compound	symmetry	system	functional	remark	isotropic hyperfine parameter a(⁶⁹Ga) [MHz]	⁶⁹Ga anisotropic hyperfine parameter b (A∥ = a + 2b) [MHz]
wurtzite GaN	P63mc	Al on Ga's site next to Li on Ga's site, charge -1, spin 1/2, about C1 symmetry, nucleus: Ga with 4 N at 1.93 to 1.96 Å, 1.94 Å from the atom with the most spin, the higher in isotropic coupling's size of 2 such	DD-PBE0 on HSE06 geometries	the isotropic part lacks core polarization	-88.6	0.57
monoclinic gallium oxide	-	germanium–iron complex (Ge_Ga–Fe_Ga), charge +1, spin 5/2, on the Ga site with 4 O at a mean 1.84 Å and the Ga site with 6 O at a mean 2.00 Å, about C1 symmetry, nucleus: Ga with 4 O at 1.83 to 1.86 Å, 3.28 Å from the atom with the most spin	PBEsol on HSE06 geometries	the isotropic part lacks core polarization	9.23	0.99
zinc-blende GaAs	F-43m	Mn on Ga's site, charge -1, spin 5/2, about Td symmetry, nucleus: Ga with 4 As at 2.42 to 2.47 Å, 4.02 Å from the atom with the most spin, mean of 12 alike	HSE06	the isotropic part lacks core polarization	12.6	0.57